DFT results

## YCl, Se replacing Cl in a sheet, 1 in every 18 substituted
DFT-PBEsol results
remark: doubtful
electron work function: 4.56 eV